| Compound | Case | Theory | Remark | Energy relative to the monoclinic film [meV per formula unit] |
|---|---|---|---|---|
| Al-doped antipolar orthorhombic Pbca ZrO2 with 12.5% Al on the cation sites and 3.12% charge-compensating O vacancies on the O sites | on a (001) polar-phase template at 0% epitaxial strain, in its own energetically favored orientation, one Zr28Al4O62 quasirandom configuration | HSE06 on r2SCAN+rVV10 geometries | not checked against measurements | 84.5 |